Calculated properties

[r2SCAN] Ba3Lu2O6 (Cmce, no. 64), (1 5 1)-oriented surface: γ_surf = 0.82 J/m^2
[r2SCAN] Tb2Ir2Be (C2/c, no. 15), (1 1 -1)-oriented surface: γ_surf = 1.32 J/m^2
[r²SCAN+rVV10] Cu2GaTe3 (Imm2, no. 44), (0 5 1)-oriented surface: γ_surf = 0.57 J/m^2
[r²SCAN+rVV10] AgGaGe2Se6 (Cc, no. 9), (1 1 -1)-oriented surface: γ_surf = 0.32 J/m^2